Relaxed structures from a DFT study of the gas-phase ligand exchange In(CH3)3 + SiF4 → In(CH3)2F + SiF3CH3

They can include metastable forms and fragments. Learned potentials proposed many of the starting structures.

The products' complex (3 C, 4 F, 9 H, 1 In and 1 Si atoms, singlet), relaxed in ωB97X-D3(BJ):
18
pbc="F F F"
In 0.035 -1.246 -0.86
C -1.5 -1.081 -2.292
H -2.082 -0.18 -2.052
H -1.084 -0.988 -3.306
H -2.162 -1.958 -2.262
C 0.184 1.802 2.224
H 1.097 1.206 2.381
H -0.593 1.377 2.875
H 0.389 2.841 2.516
C 1.728 -2.193 -0.037
H 2.507 -1.433 0.126
H 1.459 -2.628 0.937
H 2.128 -2.985 -0.685
F 0.66 0.962 -0.711
Si -0.324 1.694 0.446
F -1.846 1.785 -0.046
F -0.726 -0.15 0.804
F 0.131 3.173 -0.059
